Calculated properties

Within DFT (r2SCAN), SrRh$_2$SnSb in No. 129 is found to have a mean Bader basin volume (Sr) of 18.8 Å³, a mean Bader basin volume (Rh) of 23.1 Å³, a mean Bader basin volume (Sn) of 22.9 Å³ and a mean Bader basin volume (Sb) of 23.3 Å³.